Simulation summary

According to DD-RSH-CAM, a copper interstitial defect (Cu$_{i}$) in 3C-GaP has a minimum Cu–P interatomic distance in charge state +1 of 2.38 Å and a minimum Cu–P interatomic distance in charge state 0 of 2.38 Å.